Task: estimate the DFT (PBE) result for CaBe2CS in P3m1, No. 156.
Answer: c13 40.14 GPa, c33 199.6 GPa and c44 60.70 GPa

Q: What does DFT (PBE) give for a Pt-on-Fe substitution in FeNi2 in I4/mmm, No. 139 (substitution level 1/9)?
A: The substitution energy E_sub is -0.24 eV.

Q: What does r2SCAN meta-GGA give for a neutral Ni vacancy in K2NiF4 in I4/mmm (28-atom cell, from the pure elements) (remark: doubtful: it includes the strain energy of another functional's geometry)?
A: The ΔEf is 4.76 eV.

Experiment gives SiO2 (amorphous) an electron affinity of 0.9 eV (298 K).
Task: estimate the DFT-LDA result for the α-quartz SiO2 (0001) surface in P3221, No. 154 (7.4 Å slab).
Answer: conduction band minimum below the vacuum level 5.26 eV